| crystal | symmetry | theory | remark | result |
|---|---|---|---|---|
| cubic Ba3Al2Ir2O12 | No. 224 | DFT (r2SCAN) | - | largest atomic moment 1.01 μB; magnetisation 0.00 T; lead of parallel spins over the best other order -103 meV per magnetic atom |
| triclinic Cu3GeSi2O9 | No. 2 | r2SCAN+U | - | largest atomic moment 0.71 μB; magnetisation 0.00 T; lead of parallel spins over the best other order -19 meV per magnetic atom |
| monoclinic Fe3InO6 | No. 7 | DFT (r2SCAN) | - | largest atomic moment 3.76 μB; magnetisation 0.00 T; lead of parallel spins over the best other order -303 meV per magnetic atom |
| W5O12 | P213 | hybrid DFT (HSE06) | - | largest atomic moment 1.19 μB; magnetisation 0.00 T; lead of parallel spins over the best other order -82 meV per magnetic atom |
| orthorhombic Ni3VO5 | No. 57 | r2SCAN+U | - | largest atomic moment 1.68 μB; magnetisation 0.00 T; lead of parallel spins over the best other order -66 meV per magnetic atom |
| orthorhombic SmAlSF4 | No. 38 | r2SCAN+rVV10 | 4f moments left out; the magnetic order is undecided | largest atomic moment 0.15 μB; magnetisation 0.00 T; size of the spin polarisation at Fermi level 23 %; lead of parallel spins over the best other order 3 meV per magnetic atom |
| monoclinic Mn4AlF15 | No. 15 | r2SCAN+U | - | largest atomic moment 3.29 μB; magnetisation 0.77 T; lead of parallel spins over the best other order 5 meV per magnetic atom |
| hexagonal CaPt3P2F2 | No. 194 | DFT (r2SCAN) | the magnetic order is undecided | largest atomic moment 0.10 μB; magnetisation 0.05 T; size of the spin polarisation at Fermi level 25 % |
| tetragonal MnCoGe4 | No. 87 | DFT (r2SCAN) | - | largest atomic moment 3.58 μB; magnetisation 0.12 T; size of the spin polarisation at Fermi level 34 %; lead of parallel spins over the best other order -67 meV per magnetic atom |
| monoclinic AgZn3ScSe5 | No. 6 | r2SCAN+rVV10 | the magnetic order is undecided | largest atomic moment 0.06 μB; magnetisation 0.00 T; size of the spin polarisation at Fermi level 18 % |
| tetragonal Mn4Rh5C | No. 84 | DFT (r2SCAN) | - | largest atomic moment 4.05 μB; magnetisation 0.17 T; size of the spin polarisation at Fermi level 3 %; lead of parallel spins over the best other order -14 meV per magnetic atom |
| monoclinic Sr2MoO4 | No. 14 | r2SCAN+U | - | largest atomic moment 1.12 μB; magnetisation 0.23 T; lead of parallel spins over the best other order 2 meV per magnetic atom |
| monoclinic nickel(III) oxide hydroxide (NiO(OH)) | No. 8 | r2SCAN+rVV10 | the magnetic order is undecided | largest atomic moment 0.87 μB; magnetisation 0.36 T; lead of parallel spins over the best other order 1 meV per magnetic atom |
| monoclinic Hf2VN4 | No. 12 | r2SCAN+rVV10 | - | largest atomic moment 0.49 μB; magnetisation 0.00 T; lead of parallel spins over the best other order -16 meV per magnetic atom |
| monoclinic Cu2MnFeIn2O8 | No. 11 | r2SCAN+U | the magnetic order is undecided | largest atomic moment 3.83 μB; magnetisation 0.07 T; lead of parallel spins over the best other order -56 meV per magnetic atom |
| tetragonal ferric antimonate (FeSbO4) | No. 109 | r2SCAN+U+rVV10 | - | largest atomic moment 3.99 μB; magnetisation 0.00 T; lead of parallel spins over the best other order -105 meV per magnetic atom |
| monoclinic CoBTe3 | No. 12 | r2SCAN+rVV10 | - | largest atomic moment 0.75 μB; magnetisation 0.06 T; size of the spin polarisation at Fermi level 39 %; lead of parallel spins over the best other order 7 meV per magnetic atom |
| monoclinic Ca3ZnCoO6 | No. 15 | r2SCAN+U | - | largest atomic moment 2.29 μB; magnetisation 0.00 T; lead of parallel spins over the best other order -2 meV per magnetic atom |
| orthorhombic Na7Ni3Al10O24 | No. 38 | DFT (r2SCAN) | the magnetic order is undecided | largest atomic moment 1.98 μB; magnetisation 0.08 T; lead of parallel spins over the best other order -0.1 meV per magnetic atom |
| Mn3Co2Ge5 | Cmmm | DFT (r2SCAN) | the magnetic order is undecided | largest atomic moment 2.57 μB; magnetisation 0.00 T; size of the spin polarisation at Fermi level 0.00 %; lead of parallel spins over the best other order -30 meV per magnetic atom |
| orthorhombic TiMoPt2 | No. 51 | DFT (r2SCAN) | the magnetic order is undecided | largest atomic moment 0.21 μB; magnetisation 0.02 T; size of the spin polarisation at Fermi level 1 %; lead of parallel spins over the best other order 0.0 meV per magnetic atom |
| triclinic MnTi2GeO6 | No. 1 | r2SCAN+U | - | largest atomic moment 4.15 μB; magnetisation 0.00 T; lead of parallel spins over the best other order -24 meV per magnetic atom |
| trigonal GaNbWS5 | No. 143 | r2SCAN+rVV10 | - | largest atomic moment 1.07 μB; magnetisation 0.00 T; lead of parallel spins over the best other order -1 meV per magnetic atom |
| orthorhombic NiPd2O3 | No. 25 | r2SCAN+U | - | largest atomic moment 1.68 μB; magnetisation 0.03 T; size of the spin polarisation at Fermi level 23 %; lead of parallel spins over the best other order -62 meV per magnetic atom |